The (101) surface of MgHgCd2S4 (I-42m) (ending in half a plane of Hg over S) was studied in r2SCAN+rVV10, where its specific surface energy equals 0.73 J/m^2.
Within r²SCAN, the (101) surface plane of orthorhombic TbWC2 (terbium tungsten carbide) (Pnma) (top layer Tb, then C and Tb) is found to have a specific surface energy of 1.89 J/m^2.
Within r²SCAN, a rhombohedral ordered MgSe0.5S0.5(10-14) slab (R-3m) (top layer Mg2SeS, then Mg2SeS) is found to have a specific surface energy of 0.43 J/m^2.
a tetragonal ordered Hf0.5Ti0.5O2(110) slab (I4_1md) (top layer 2 O, then HfTi) was studied in r²SCAN, where its specific surface energy equals 1.11 J/m^2.